[DFT-r2SCAN] Cs2HfPbSe4 (space group P2/m): polycrystalline transverse sound velocity = 1.876 km/s, Debye temperature from elastic wave velocities = 194.6 K
[DFT-r2SCAN] Mn3Se6V (space group R-3), -0.8% biaxial strain in the (0001) plane: average DOS within approximately ±0.2 eV of the Fermi level = 0.496 states/eV per atom, degree of spin polarisation around E_F = 99.99 %, maximum local spin moment = 4.096 μ_B, energy difference ΔE with respect to the unstrained lattice = 0.810 meV atom⁻¹, average in-plane stress (tensile positive) = -0.760 GPa